| Crystal | Symmetry | Theory | Lowest zone-centre optic mode frequency (negative when imaginary) [1/cm] |
|---|---|---|---|
| Ag$_{3}$In | P-3m1 | LDA | 53.34 |